PdAu2 (C2/m, No. 12), -2.4% uniaxial strain along [010]
functional: TM
average DOS within approximately ±0.2 eV of the Fermi level: 0.363 states/eV per atom